compound; symmetry; system; theory; remark; result; experiment
α-Al₂O₃; R-3c, No. 167; As interstitial defect; DFT-HSE06; "a lower state may be missing; the guest may have taken a host atom's site; an unsure finite-size correction; the host's gap may be too narrow; this method missed its lab check"; "E(5+/3+) - E_VBM 1.92 eV; E_CBM - E(5+/3+) 6.19 eV"; -
β-Si₃N₄; -; Bi incorporated on the Si sublattice, ground-state configuration in each charge state; DFT-HSE06; not checked against measurements; "E(-/2-) - E_VBM 4.85 eV; pressure coefficient of the energy separation from the VBM up to the (-1/-2) level 6 meV/GPa; ∂(E_CBM − ε(-1/-2))/∂P 8 meV/GPa"; -
wurtzite BeO; P63mc; F on O's site, in its lowest form at each charge; DFT-r2SCAN; not checked against measurements; "E(+/-) - E_VBM 7.06 eV; pressure coefficient of the energy separation from the VBM up to the (+1/-1) level 22 meV/GPa; ∂(E_CBM − ε(+1/-1))/∂P 28 meV/GPa"; -
MgAl₂O₄ spinel; Fd-3m, No. 227; Fe incorporated on the Mg sublattice; r²SCAN with HSE06 band edges; "less sure for a partly filled d or f shell; the host's gap may be too narrow; this method missed its lab check"; "E(+/0) - E_VBM 3.78 eV; donor ionization energy (+/0) 3.40 eV; acceptor ionization energy (0/-) 6.72 eV; E_CBM - E(0/-) 0.46 eV"; -
Si; -; Ir interstitial defect, ground-state configuration in each charge state; DFT-HSE06; the spin is unsure; "E(+/0) - E_VBM 0.31 eV; pressure coefficient of the energy separation from the VBM up to the (+1/0) level -12 meV/GPa; ∂(E_CBM − ε(+1/0))/∂P -6 meV/GPa"; Si (Fd-3m): defect level below the conduction band = 0.16 eV (for Ir, donor, interstitial, tentative assignment)
InP; -; vacancy on the In sublattice, overall spin moment 1 μB when the defect charge is 0, 2 μB when it is -1, metastable arrangement when it is 0; DFT-r2SCAN; "the same atoms are lower as another defect; may be a broken-symmetry spin state; the spin is unsure; this method missed its lab check"; "acceptor ionization energy (0/-) 0.14 eV; E_CBM - E(0/-) 0.89 eV"; -
Si_Te in free-standing monolayer 2H-MoTe₂; -; -; DFT-HSE06; "depends on the cell's size; such values missed their lab check"; "E(+/0) - E_VBM -0.15 eV; donor ionization energy (+/0) 1.72 eV; charge-state transition energy E(+1/0) on the absolute vacuum scale -5.37 eV"; -
alpha-SnO; P4/nmm; interstitial Cr; DD-RSH-CAM; "an unsure finite-size correction; a lower state may be missing; less sure for a partly filled d or f shell; the host's gap may be too wide; this method missed its lab check"; "E(+/0) - E_VBM 0.40 eV; donor ionization energy (+/0) 0.10 eV"; -